Computed values

[GW (G₀W₀@PBE)] trigonal GeSi5C6 (space group #156): computed electronic band gap = 2.54 eV
[SCAN] monoclinic Mg2SnSiN4 (space group #5): computed electronic band gap = 2.69 eV